DFT results

Crystal  Space group  Case  Functional  Remark  Result  expt.
ordered PdCoSi0.75Ge0.25  I4mm, tetragonal  lattice fixed to that of Pd4Pt4Si3Ge  optB88-vdW  -  density of states N(E) averaged over approximately E_F ± 0.4 eV 1.090 states/eV per atom; largest atomic spin magnetic moment 0.000 μB  -
Ni3Co7Fe2  Cm, monoclinic  -  GGA-PBEsol  -  density of states N(E) averaged over approximately E_F ± 0.4 eV 1.064 states/eV per atom; spin polarization near the Fermi level -49.86 %; largest atomic spin magnetic moment 2.544 μB  -
Pt3Mn  P4/mmm, tetragonal  +2.4% (001) biaxial strain  v2-sregTM  -  density of states N(E) averaged over approximately E_F ± 0.4 eV 0.873 states/eV per atom; largest atomic spin magnetic moment 3.488 μB  unstrained Pt3Mn (phase not stated): ordered moment = 3.6 μB (for Mn, 77 K, atomically ordered)
RuPuB4  Cmmm, orthorhombic  +3% uniaxial strain parallel to [010]  DFT-LDA  not the ground state  density of states N(E) averaged over approximately E_F ± 0.4 eV 0.922 states/eV per atom; spin polarization near the Fermi level 67.94 %; largest atomic spin magnetic moment 4.421 μB  -
NbCo2Ag  P4/mmm  P4/mmm order with 67% unlike pairs  r2SCAN meta-GGA  -  density of states N(E) averaged over approximately E_F ± 0.4 eV 0.434 states/eV per atom; relative energy vs. Fm-3m ordering 14.02 meV/atom  -
Nb3WS7Te  Pm, monoclinic  -  HSE06 hybrid DFT  -  density of states N(E) averaged over approximately E_F ± 0.4 eV 0.373 states/eV per atom  -
VHf5C6  C2/m, monoclinic  -  optB88-vdW  -  density of states N(E) averaged over approximately E_F ± 0.4 eV 0.279 states/eV per atom  -
MnRh  Pm-3m  spins 120° spiral  r2SCAN meta-GGA  -  density of states N(E) averaged over approximately E_F ± 0.4 eV 0.763 states/eV per atom; largest atomic spin magnetic moment 3.881 μB; energy relative to the ferromagnetically initialized state 36.48 meV per Mn atom  MnRh (tetragonal CuAu (L1_0) type, P4/mmm): ordered moment = 2.3 μB (for Mn, 77 K, neutron diffraction)
Pt3Pd3Si8  P2/m, monoclinic  lattice fixed to that of Pd3Pt3Ge8  MS-PBEl  doubtful: the cells may differ in a second way, such as a distortion that only some of them made, so their differences needn't come from the stated change  density of states N(E) averaged over approximately E_F ± 0.4 eV 0.340 states/eV per atom  -
TiCu2Zn  P4/mmm  -  HSE12s  -  density of states N(E) averaged over approximately E_F ± 0.4 eV 0.593 states/eV per atom  -
TaZr3C2  C2/m, monoclinic  -  r²SCAN+rVV10  -  density of states N(E) averaged over approximately E_F ± 0.4 eV 0.556 states/eV per atom  -
WTa3S8  P-6m2  on the lattice of WTa3Se8  DFT-LDA  -  density of states N(E) averaged over approximately E_F ± 0.4 eV 0.518 states/eV per atom  -